Computed values

Crystal & System & Theory & Remark & Energy relative to the polar Pca21 film [meV per formula unit] \\
\hline
Sr-doped m-HfO$_{2}$ (P21/c), 3.12 cat% Sr, with 1.56% compensating O vacancies & -3% biaxial strain relative to the polar phase's (001) plane, lowest-energy orientation for this phase, one Hf$_{31}$SrO$_{63}$ SQS cell & r2SCAN+rVV10 & not checked against measurements & -22.4 \\
Pca2₁ HfO$_{2}$ with 6.25% Ce on the cation sites & +3% biaxial strain relative to the polar phase's (111) plane, lowest-energy orientation for this phase, one Hf$_{30}$Ce$_{2}$O$_{64}$ SQS cell & r²SCAN & not checked against measurements & 0.0 \\
polar orthorhombic (Pca21) Hf0.5Zr0.5O2 with La on 6.25% of the cation sites and compensating vacancies on 1.56% of the O sites & clamped to the polar phase's (111) plane at -3% biaxial strain, in its own lowest orientation, one quasi-random Hf15Zr15La2O63 cell & r2SCAN+rVV10 & not checked against measurements & -1.2 \\
monoclinic Hf$_{0.5}$Zr$_{0.5}$O$_{2}$ (P21/c) alloyed with Ti at 6.25% of the metal sites & 0% biaxial strain relative to the polar phase's (111) plane, lowest-energy orientation for this phase, one Hf$_{15}$Zr$_{15}$Ti$_{2}$O$_{64}$ SQS cell & PBEsol & not checked against measurements; the monoclinic phase is strongly distorted & 21.7 \\
polar Pca2₁ phase of HfO$_{2}$ with 6.25 cat.% Al and compensating vacancies on 1.56% of O sites & -2% biaxial strain relative to the polar phase's (001) plane, lowest-energy orientation for this phase, one Hf$_{30}$Al$_{2}$O$_{63}$ SQS cell & r2SCAN+rVV10 & not checked against measurements & -18.4 \\
t-HfO$_{2}$ (P42/nmc) & epitaxially strained to the (111) plane of the polar phase at -3% biaxial strain, in its own lowest-energy orientation & PBEsol & the same calculation in r2SCAN+rVV10 missed its lab check; the tetragonal cell is distorted, and is tetragonal only on average & -21.9 \\
tetragonal (P42/nmc) phase of ZrO$_{2}$ doped with Al on 6.25% of cation sites, with 1.56% of the O sites vacant for charge compensation & -2% biaxial strain relative to the polar phase's (001) plane, lowest-energy orientation for this phase, one Zr$_{30}$Al$_{2}$O$_{63}$ SQS cell & r²SCAN & the same calculation in r2SCAN+rVV10 missed its lab check & -4.5 \\
ZrO$_{2}$ + 6.25 at.% Sc (cation basis), orthorhombic Pbca, antipolar, with 1.56% of O sites empty to balance the dopant charge & +2% biaxial strain relative to the polar phase's (111) plane, lowest-energy orientation for this phase, one Zr$_{30}$Sc$_{2}$O$_{63}$ SQS cell & LDA & not checked against measurements & -2.6 \\
ZrO$_{2}$ + 6.25 at.% Ge (cation basis), orthorhombic Pbca, antipolar & +2% biaxial strain relative to the polar phase's (111) plane, lowest-energy orientation for this phase, one Zr$_{30}$Ge$_{2}$O$_{64}$ SQS cell & r²SCAN & not checked against measurements; the polar phase is strongly distorted & 52.1 \\
tetragonal (P42/nmc) ZrO2 with Si on 6.25% of the cation sites & clamped to the polar phase's (001) plane at -1% biaxial strain, in its own lowest orientation, one quasi-random Zr30Si2O64 cell & r2SCAN+rVV10 & this method missed its lab check; the tetragonal cell is distorted, and is tetragonal only on average & -44.0 \\
ZrO$_{2}$ + 3.12 at.% Ca (cation basis), orthorhombic Pbca, antipolar, with 1.56% of O sites empty to balance the dopant charge & +1% biaxial strain relative to the polar phase's (001) plane, lowest-energy orientation for this phase, one Zr$_{31}$CaO$_{63}$ SQS cell & HSE06 on r2SCAN+rVV10 geometries & not checked against measurements & -9.3 \\
tetragonal (P42/nmc) HfO2 with Ca on 3.12% of the cation sites and compensating vacancies on 1.56% of the O sites & clamped to the polar phase's (111) plane at -1% biaxial strain, in its own lowest orientation, one quasi-random Hf31CaO63 cell & r2SCAN+rVV10 & this method missed its lab check; the tetragonal cell is distorted, and is tetragonal only on average & 46.0 \\
tetragonal (P42/nmc) Hf0.5Zr0.5O2 with Al on 6.25% of the cation sites and compensating vacancies on 1.56% of the O sites & clamped to the polar phase's (001) plane at -2% biaxial strain, in its own lowest orientation, one quasi-random Hf15Zr15Al2O63 cell & r2SCAN+rVV10 & this method missed its lab check & 11.5 \\
antipolar orthorhombic (Pbca) HfO2 with Ba on 3.12% of the cation sites and compensating vacancies on 1.56% of the O sites & clamped to the polar phase's (001) plane at +1% biaxial strain, in its own lowest orientation, one quasi-random Hf31BaO63 cell & LDA & not checked against measurements & -23.6 \\
polar Pca2₁ phase of Hf$_{0.5}$Zr$_{0.5}$O$_{2}$ with 6.25 cat.% Y and compensating vacancies on 1.56% of O sites & +2% biaxial strain relative to the polar phase's (001) plane, lowest-energy orientation for this phase, one Hf$_{15}$Zr$_{15}$Y$_{2}$O$_{63}$ SQS cell & PBEsol & not checked against measurements & -13.5 \\
antipolar orthorhombic (Pbca) ZrO2 & clamped to the polar phase's (001) plane at -1% biaxial strain, in its own lowest orientation & PBEsol & not checked against measurements & -16.2 \\
monoclinic HfO$_{2}$ (P21/c) alloyed with Ti at 6.25% of the metal sites & -3% biaxial strain relative to the polar phase's (111) plane, lowest-energy orientation for this phase, one Hf$_{30}$Ti$_{2}$O$_{64}$ SQS cell & r2SCAN+rVV10 & not checked against measurements; the monoclinic phase is strongly distorted & -24.2 \\
ZrO$_{2}$ + 3.12 at.% Ba (cation basis), orthorhombic Pbca, antipolar, with 1.56% of O sites empty to balance the dopant charge & 0% biaxial strain relative to the polar phase's (111) plane, lowest-energy orientation for this phase, one Zr$_{31}$BaO$_{63}$ SQS cell & r²SCAN & not checked against measurements & -10.3 \\
polar orthorhombic (Pca21) Hf0.5Zr0.5O2 with Sc on 6.25% of the cation sites and compensating vacancies on 1.56% of the O sites & clamped to the polar phase's (001) plane at -3% biaxial strain, in its own lowest orientation, one quasi-random Hf15Zr15Sc2O63 cell & r2SCAN+rVV10 & not checked against measurements & -63.2 \\
polar Pca2₁ phase of ZrO$_{2}$ with 3.12 cat.% Mg and compensating vacancies on 1.56% of O sites & +2% biaxial strain relative to the polar phase's (001) plane, lowest-energy orientation for this phase, one Zr$_{31}$MgO$_{63}$ SQS cell & HSE06 on r2SCAN+rVV10 geometries & not checked against measurements & -14.0 \\
Mg-doped m-Hf$_{0.5}$Zr$_{0.5}$O$_{2}$ (P21/c), 3.12 cat% Mg, with 1.56% compensating O vacancies & 0% biaxial strain relative to the polar phase's (001) plane, lowest-energy orientation for this phase, one Zr$_{16}$Hf$_{15}$MgO$_{63}$ SQS cell & r2SCAN+rVV10 & not checked against measurements & -32.4 \\
tetragonal (P42/nmc) ZrO2 with Y on 6.25% of the cation sites and compensating vacancies on 1.56% of the O sites & clamped to the polar phase's (001) plane at +1% biaxial strain, in its own lowest orientation, one quasi-random Zr30Y2O63 cell & PBEsol & the same calculation in r2SCAN+rVV10 missed its lab check & 18.0 \\
tetragonal (P42/nmc) phase of ZrO$_{2}$ doped with Sr on 3.12% of cation sites, with 1.56% of the O sites vacant for charge compensation & +1% biaxial strain relative to the polar phase's (111) plane, lowest-energy orientation for this phase, one Zr$_{31}$SrO$_{63}$ SQS cell & LDA & the same calculation in r2SCAN+rVV10 missed its lab check & 6.1 \\
polar Pca2₁ phase of Hf$_{0.5}$Zr$_{0.5}$O$_{2}$ with 6.25 cat.% Gd and compensating vacancies on 1.56% of O sites & -1% biaxial strain relative to the polar phase's (111) plane, lowest-energy orientation for this phase, one Hf$_{15}$Zr$_{15}$Gd$_{2}$O$_{63}$ SQS cell & r2SCAN+rVV10 & not checked against measurements & 0.0 \\